Simulation summary

polar o-HfO₂ with 6.25% of the cations replaced by Sm and 1.56% of the O sites left vacant as compensation (zero stress, single Hf₃₀Sm₂O₆₃ SQS, homogeneous polarization switching via Pbcm, O ions crossing the cation planes) was studied in DFT-LDA (remark: the same calculation in r2SCAN+rVV10 missed its lab check; real films switch at far lower fields), where its intrinsic Ec from the steepest slope of the path (forward) equals 18.8 MV/cm and its backward-switching intrinsic Ec, from the steepest gradient of the energy–polarization path equals 18.6 MV/cm.